Calculated properties

r2SCAN+D3(BJ) gives VPt2Te6 (P-3m1, trigonal) a volume of 25.3 Å³ per atom.
HSE06+D3 predicts that SiCl4 (I-43m) (at 1 GPa) has a volume of 30.5 Å³ per atom.
optB86b-vdW gives HfZrLiCuSn4 (Pmm2, orthorhombic) a reflectance at 589 nm of 54.65 %, a refractive index at 589 nm of 3.665, an extinction coefficient at 589 nm of 3.251, a refractive index at 193 nm of 0.905 and an extinction coefficient at 193 nm of 2.586.
DFT (LDA) predicts that tetragonal SrHfO3 (I4/mcm, tetragonal) (-1.5% uniaxial strain along [110]) has an energy relative to the unstrained cell of 2.772 meV/atom and a uniaxial stress, positive in tension of -4.516 GPa.
DFT-r2SCAN gives Ga3Al3N5P (Pmm2, orthorhombic) (-1% uniaxial strain along [010]) a lattice constant a of 3.267 Å, a lattice constant b of 3.242 Å, a lattice constant c of 13.73 Å, a density of 4.465 g/cm³, a mean distance to the nearest neighbour of 1.961 Å and a shortest distance from Ga to its first shell of neighbours of 1.964 Å.
DFT-PBEsol gives Sr2IrPt3Al4 (P-4m2, tetragonal) a bulk modulus of 112 GPa.
DFT-HSE06 gives MgCdZn4Se6 (P3m1) (-0.75% uniaxial strain along [1-100]) a calculated smallest direct gap of 1.966 eV, a hole mass (harmonic mean over directions) of 0.477 m_e, an energy relative to the unstrained cell of 0.341 meV/atom and a uniaxial stress, positive in tension of -0.500 GPa.
DFT-r2SCAN predicts that KBa2O6Cl (R-3m, rhombohedral) has a reflectance at 589 nm of 11.01 %, a refractive index at 589 nm of 1.993, an extinction coefficient at 589 nm of 0.000, a refractive index at 193 nm of 2.410 and an extinction coefficient at 193 nm of 0.288.
DFT-r2SCAN predicts that Cs4KCuO2Se (P4/mmm, tetragonal) (remark: doubtful) has a hole mass (harmonic mean over directions) of 2.224 m_e.
HSEsol gives a nanosheet of AlOCl (on the lattice of VOCl) a calculated band gap of 6.75 eV.
DFT (LDA) gives Ru3Ir (P3m1, trigonal) a density of states within about 0.4 eV of the Fermi level of 0.805 states/eV per atom.
PET-OMat-S (machine-learned potential) predicts that CoAg2PdIn2 (P3m1, trigonal) has an energy of formation of -0.03 eV per atom.
DFT-HSE06 predicts that Ta2CoSi2 (P4/mbm) has a density of states within about 0.2 eV of the Fermi level of 0.392 states/eV per atom.
DFT-r2SCAN gives WRu8 (I4/mmm, tetragonal) a bulk modulus of 331 GPa.
v2-sregTM gives Fe2PdPtTe8 (C2/m, monoclinic) (+1% biaxial strain in the (001) plane) a density of states within about 0.4 eV of the Fermi level of 0.528 states/eV per atom, a spin polarisation near the Fermi level of -27.76 % and a largest spin moment on one atom of 1.147 μB.
DFT-r2SCAN predicts that ZnAlNSe (R3m) has an energy of formation of -0.71 eV per atom.